Computed values

| Crystal | Symmetry | System | Functional | Remark | Result |
|---|---|---|---|---|---|
| monoclinic hafnium oxide | - | niobium-on-hafnium substitution adjacent to an aluminum-on-hafnium substitution (Nb_Hf–Al_Hf), charge -1, spin 1/2, about C1 symmetry, nucleus: O with 1 Al at 2.10 Å, 2 Hf at 2.15 to 2.35 Å and 1 Nb at 2.24 Å, 2.24 Å from the atom with the most spin | DD-PBE0 on HSE06 geometries | - | Fermi contact hyperfine coupling a_iso of ¹⁷O 0.09 MHz; anisotropic part b of the ¹⁷O hyperfine interaction (A∥ = a_iso + 2b) -3.09 MHz; Voronoi spin population of the atom 0.023 electrons |
| α-alumina | R-3c | tantalum interstitial (Ta_i), charge +2, spin 1/2, about Ci symmetry, nucleus: O with 4 Al at 1.90 to 2.22 Å and 1 Ta at 2.08 Å, 2.08 Å from the atom with the most spin, mean of 2 alike | HSE | this charge is never the stable one | Fermi contact hyperfine coupling a_iso of ¹⁷O -0.14 MHz; anisotropic part b of the ¹⁷O hyperfine interaction (A∥ = a_iso + 2b) -5.01 MHz; ¹⁷O NQCC -1.71 MHz; EFG asymmetry (V_xx − V_yy)/V_zz 0.59; Voronoi spin population of the atom 0.038 electrons; site-projected net spin of p character (PAW sphere) 0.013 electrons |
| HZO | Pc | hydrogen interstitial adjacent to a tungsten-on-hafnium substitution (H_i–W_Hf), polar orthorhombic phase, Hf and Zr in alternate (001) planes, charge -1, spin 1, about C1 symmetry, nucleus: O with 1 Hf at 2.03 Å and 2 Zr at 2.03 to 2.13 Å, 2.93 Å from the atom with the most spin | DD-PBE0 on HSE06 geometries | - | Fermi contact hyperfine coupling a_iso of ¹⁷O -6.05 MHz; anisotropic part b of the ¹⁷O hyperfine interaction (A∥ = a_iso + 2b) -0.77 MHz; ¹⁷O NQCC 0.85 MHz; Voronoi spin population of the atom 0.016 electrons |
| monoclinic zirconia | P21/c | cobalt-on-zirconium substitution (Co_Zr), charge -2, spin 3/2, about C1 symmetry, nucleus: O with 3 Zr at 2.10 to 2.19 Å and 1 Co at 2.32 Å, 2.32 Å from the atom with the most spin | PBEsol on HSE06 geometries | - | Fermi contact hyperfine coupling a_iso of ¹⁷O -9.89 MHz; anisotropic part b of the ¹⁷O hyperfine interaction (A∥ = a_iso + 2b) -2.11 MHz; ¹⁷O NQCC -1.20 MHz; Voronoi spin population of the atom 0.032 electrons |